* amorphous InGaZnO4 (quenching rate = 3 K/ps) with one O atom replaced by F, where the host O had bonds of 1.82 Å to Ga, 1.91 Å to Zn and 2.07 Å to In: HSE06 (relaxed in HSE06) (remark: a learned potential made the glass; not checked against measurements; one site in one model) O vacancy filling energy relative to ½F2 (q = 0 empty, q = +1 filled, EF at the CBM, negative if exothermic) -3.86 eV, O vacancy filling energy relative to ½F2 (q = +2 empty, q = +1 filled, EF at the CBM, negative if exothermic) -5.56 eV
* HF adsorbed on hydroxylated β-Ga2O3(010) with 5.8 terminal OH and 5.8 bridging OH per nm², coverage 0.73 per nm², reacted: split into F (on Ga) and OH2 (with OH from the surface, unbound), 1 F-H bond opened: HSE06-D3//r2SCAN+rVV10 (remark: not checked against measurements; other products may be lower) reactive adsorption energy from the gas (negative if exothermic) -1.06 eV
* surface dissociation step Ti(NH2)F2* + * → Ti(NH2)F* + F* on N/Ti-terminated TiN(100): harmonic transition-state theory on rev-vdW-DF2 (remark: this method missed its lab check on barriers) log10 of the forward rate constant in s⁻¹ at 200 °C -2.0, log10 of the forward rate constant in s⁻¹ at 300 °C 0.6, log10 of the forward rate constant in s⁻¹ at 400 °C 2.4, log10 of the backward rate constant in site⁻¹ s⁻¹ at 300 °C and unit coverages 5.9
* Ca3Hf2O7 member of the Ruddlesden-Popper homologous series, unstressed polar Cmc2₁ phase, ideal Ruddlesden-Popper axes with a ≤ b: DFT-LDA (remark: the same calculation in r2SCAN+rVV10 missed its lab check) ω_soft (E ∥ a) 172 cm^-1, soft-mode frequency along the b axis 172 cm^-1, soft-mode frequency ωs in the c direction 182 cm^-1, proportion of the ionic dielectric response along a arising from the soft phonon 0.12, b-axis soft-mode contribution normalized to the b-axis ionic dielectric constant 0.12, relative contribution of the soft mode to the lattice dielectric constant along c 0.33
* aqueous [Ni(H2PO4)2(H2O)4], octahedral, triplet, ligand bound by 2 phosphoryl O, protonated at phosphoryl O ×4; ligand, in any protonation state: phosphate: ωB97M-V/SMD//B3LYP-D4 with 12 explicit outer waters summed IAO partial charge of the outer waters 0.24 e
* hydroxylated (-111) surface of monoclinic ZrO2, with 4.5 bridging OH groups per nm², inhibitor layer of ethanol (bound by EtOH + OH* → C2H5O* + H2O), 1.33 nm² surface unit cell, packing density 0.8 molecules/nm²: r2SCAN+rVV10 θ_vdW 0.13, diameter of the widest gap between adsorbed molecules 9.6 angstrom, ⟨z_top⟩ of the adsorbed molecules relative to the surface 2.8 angstrom
* a-InZnO (In:Zn = 2:1), O atom (bonded to 4 In; 2.81 Å from the defect) at interstitial H (charge -1; as a hydroxyl; nearest metals In at 2.5 Å, Zn at 2.6 Å, In at 2.7 Å, In at 2.9 Å and In at 2.9 Å): r2SCAN meta-GGA (remark: not checked against measurements; a learned potential made the glass; it may ionize in a larger cell; metals trap two of the electrons, and in HSE06 such forms are almost never as stable as charge +1; includes a lasting rearrangement of the glass; without the cell's charged background, about 0.2 eV higher per unit of positive charge; with the core hole its sign may differ) ΔEB(O 1s, initial state) with respect to the pristine-film O average 0.12 eV, O 1s BE shift (initial state only, same atom, defective minus pristine) -0.16 eV
* clean Si0.25Ge0.75(001)-2×1, band of the Si-H stretch of SiH bonded to two Ge and Si (one mode per cell) at the reacting site after the step Si2H6(g) → Si2H5* + H* (at the two atoms of one dimer (bare Si and bare Si)), 2.5 nm² cell: rev-vdW-DF2 (remark: not checked against measurements; the product may have lower forms) per-cell infrared absorption intensity for light polarized normal to the surface 11 km/mol
* Si0.5Ge0.5(100)-(2×1), with one H on each dimer atom, etch step (*Si)2(*SiH)GeH + HCl(g) → (*Si)(*SiH)GeHCl + *SiH (HCl breaking the Ge-Si back bond), starting geometry around one Ge atom: Ge-H bond of 1.54 Å, Ge-Si bonds of 2.40, 2.41 and 2.44 Å, in a cell of 1.22 nm²: transition-state theory on rev-vdW-DF2//r2SCAN+rVV10 (remark: r2SCAN+rVV10 missed its lab check on barriers; a lower path may exist; one random arrangement of the alloy; other bonds change too) log10 r (r in s⁻¹ per free site) from the gas phase at 1 Torr, 25 °C -22.1, log10 r (r in s⁻¹ per free site) from the gas phase at 1 Torr, 250 °C -11.4, log10 r (r in s⁻¹ per free site) from the gas phase at 1 Torr, 600 °C -5.6, log10 of the rate constant (s⁻¹) from the adsorbed state at 25 °C -15.6, log10 of the rate constant (s⁻¹) from the adsorbed state at 250 °C -3.9
* aqueous oxidation of the Si-H bond of Si(SiH3)(CH3)(OH)-H (a cluster model of silicon with carbon) by H2O2, stepwise oxidation mechanism, 3 additional explicit waters, etchant concentration 1 mol/L: DLPNO-CCSD(T)/CBS//B3LYP-D4 plus ωB97M-V/SMD solvation (remark: this method missed its lab check) ΔG of the reactant complex vs. separated reactants (25 °C) 27.5 kJ/mol, relative Gibbs energy of the intermediate adduct (25 °C, separated reactants taken as zero) 108.3 kJ/mol, free energy of the second transition state (H–O bond forming, Si–H and O–O bonds breaking, hydrogen transfer) with respect to the isolated reactants at 25 °C 125.6 kJ/mol, G(product complex) − G(separated reactants) at 25 °C -434.3 kJ/mol
* hexagonal tungsten monocarbide (P-6m2), single-crystalline, (10-10) top surface, in-plane current with I ⟂ [0001], specularity parameter p = 0 at all surfaces: r2SCAN + a Boltzmann size-effect model (remark: not checked against measurements; its bulk resistivity comes from a calculation that missed its lab check) ρ(295 K) of a square wire, w = h = 5 nm 53.8 μΩ·cm, ρ(295 K) of a square wire, w = h = 10 nm 34.1 μΩ·cm, ρ(295 K) of a square wire, w = h = 20 nm 23.6 μΩ·cm
* gaseous Nb(NtBu)H2⁺, triplet, rearranged, cation of: (tert-butylimido)dihydridoniobium: B2GP-PLYP-D3(BJ)//ωB97X-D3(BJ) (remark: a ground state's spin is unsure) triplet-to-singlet electronic energy change -0.32 eV
* α-tin(II) oxide (P4/nmm), Sn-site Mn: HSE06 hybrid DFT (remark: this method missed its lab check) sole stable charge state 0.00 e
* interstitial F at the coincidence interface of Si-terminated CoSi2(111) with two sheets of graphene, solute coverage of one atom per 1.10 nm², surface unit cells matched 3:7, relative rotation 10.9°, 0.1% and 0.1% strain on graphene: r2SCAN+rVV10 (remark: not checked against measurements; an idealized interface, with no sites tried inside the graphene) free-surface segregation energy from an interstitial site in bulk CoSi2 (negative if bound), solute on the CoSi2 fracture surface -4.42 eV
* Sn + W system (two neutral atoms in free space), lowest electronic state found, unrestricted calculation: scalar-relativistic Hartree-Fock (remark: unlike r2SCAN's) net number of unpaired spins at a separation of 1.4 Å 4, net number of unpaired spins at a separation of 1.5 Å 4
* nickel impurity at the Σ5 (310)[001] symmetric tilt boundary in fcc rhodium, substitutional solute on the Rh site, 1.09 atoms nm⁻²: PBEsol + Landauer transport (remark: the same calculation in r2SCAN missed its lab check on pure metals' clean boundaries; what a magnetic solute adds depends strongly on the functional; the functionals differ on the solute's moment; may not be converged; its magnetic state is unsure) ΔγGB (specific resistance change from the clean GB) -0.008 fΩ m², Sharvin-corrected specific resistance 0.535 fΩ m², mean electron reflectance 55.7 %, Landauer conductance per unit area 1.041 ×10¹⁵ S/m²
* conversion of the ring species cyclo[CH2CH2CH2CH2CH2CH2]* to cyclo[CH2CH2CH2CH2CH2CH]* with release of H* onto Ru(10-15): harmonic transition-state theory on optB88-vdW//rev-vdW-DF2 (remark: the same calculation in rev-vdW-DF2 missed its lab check on barriers) log10 of the forward rate constant in s⁻¹ at 200 °C 9.4, log10 of the forward rate constant in s⁻¹ at 300 °C 9.9, log10 of the forward rate constant in s⁻¹ at 400 °C 10.3, log10 of the backward rate constant in site⁻¹ s⁻¹ at 300 °C and unit coverages 6.9, log10 γ at 300 °C, γ = reaction probability per gas-surface collision 0.0
* excess Sr atom in non-crystalline Al2O3, in the 0 charge state, mean over the most stable site of each cell: r2SCAN meta-GGA (remark: this method missed its lab check; a learned potential made the glass; charge or spin leaves the guest in some cells) minimum interatomic distance to Sr 2.31 angstrom
* loss of one H atom from adsorbed CH3NC(CH3)O to the Ni(111) surface, leaving CH3C(O)NCH2* and H*: rev-vdW-DF2 C-H bond length in the transition state (breaking bond) 1.53 angstrom, absolute value of the transition-state imaginary frequency, frozen slab 988 cm^-1, Bader charge on the adsorbate in the transition state (net) -0.59 e, ZPE difference between transition state and initial state -0.17 eV
* w-AlN:Gd with Gd at 33.3% of cation sites, (0001) growth plane, +3% biaxial strain, disorder represented by a single quasi-random Al32Gd16N48 supercell: r2SCAN meta-GGA (remark: the same calculation in r2SCAN+rVV10 missed its lab check) thickness-mode electromechanical coupling coefficient kt² 15.0 %
* second TS in the Si-O bond-breaking reaction of the SiO2 model cluster Si(OH)3-OSi(OH)3 with OH⁻(aq), 1 further explicit water, etchant at 1 mol/L, associative path; at this point: Si-O breaks: ωB97M-V/SMD//B3LYP-D4 Si–O(leaving group) Wiberg bond index 0.26, q_IAO(central Si) 1.89 e, IAO charge on the leaving O -1.05 e
* amorphous In-Ga oxide (In:Ga = 3:1), O atom (neighbours In at 2.12 Å (which has 6 O), In at 2.17 Å (5 O), In at 2.26 Å (6 O), In at 2.27 Å (5 O); 2.76 Å from the defect) at an O vacancy (charge +2; the missing O was bonded to 2 In and 1 Ga; nearest metals In at 2.4 Å, In at 2.5 Å, Ga at 3.0 Å, In at 3.2 Å and Ga at 3.4 Å), 1 eV broadening, energy scale calibrated to ZnO's measured peak: LAK with a full core hole on r2SCAN geometries (remark: such values missed their lab check; a learned potential made the glass) O K-edge onset energy (σ = 0.25 Mb) 531.32 eV, spectral centroid Ec of the oxygen K-edge absorption in the range 528 to 548 eV 538.22 eV, energy of the 1st of 2 peaks in the oxygen K-edge X-ray absorption spectrum 533.0 eV, O K-edge absorption peak energy (2nd of 2 peaks) 539.4 eV
* sapphire (aluminum(III) oxide), interstitial Si: r2SCAN meta-GGA (remark: the spin is unsure; a lower state may be missing) unpaired electron count at charge +4 0.0, unpaired electron count at charge +3 1, unpaired electron count at charge +2 0.0, unpaired electron count at charge 0 0.0, unpaired electron count at charge -2 0.0, unpaired electron count at charge -4 0.0
* a-InZnO (In:Zn = 1:3), Zn atom (bonded to 4 O at 1.93 to 2.03 Å), defect-free quenched configuration #3: HSE06 on r2SCAN geometries (remark: such values missed their lab check; a learned potential made the glass) electric quadrupole interaction constant C_Q(⁶⁷Zn) 16.1 MHz